formula & symmetry & method & enthalpy of formation [eV atom⁻¹] \\
\hline
Pd5Tl3Se2 & I4/mmm & r²SCAN+rVV10 & -0.35 \\
CsW3O9 & P6/mmm & r²SCAN+rVV10 & -2.43 \\